DFT results

Ba3Al2Sn2 (space group Immm) was studied in r2SCAN+rVV10, where its magnetic moment equals 0.0 μB/atom.
TiS2 (titanium disulfide) (space group Pnma) was studied in r²SCAN, where its magnetic moment equals 0.0 μB/atom.
Within r2SCANh, InGa3N4 (space group Cm) is found to have a magnetic moment of 0.0 μB/atom.
ZrBi2 (space group Pnnm) was studied in r2SCAN+rVV10, where its magnetic moment equals 0.0 μB/atom.
Li2TiO3 (lithium metatitanate) (space group C2/m) was studied in HSE, where its magnetic moment equals 0.0 μB/atom.
Within r²SCAN, Zr2Be2Zn (space group P4/mbm) is found to have a magnetic moment of 0.0 μB/atom.
Within HSEsol, Tl2SeBr6 (space group I4/m) is found to have a magnetic moment of 0.0 μB/atom.
Na5SiAs3 (space group P21/c) was studied in HSE, where its magnetic moment equals 0.0 μB/atom.
Within r2SCAN+rVV10, Rb2InTe2 (space group P21/c) is found to have a magnetic moment of 0.0 μB/atom.
HgBi2 (space group P-3m1) was studied in r²SCAN, where its magnetic moment equals 0.0 μB/atom.
CaSnO3 (space group Pnma) was studied in HSE, where its magnetic moment equals 0.0 μB/atom.
Within r²SCAN, Ti2Pd3Pt3 (space group P63/mmc) is found to have a magnetic moment of 0.0 μB/atom.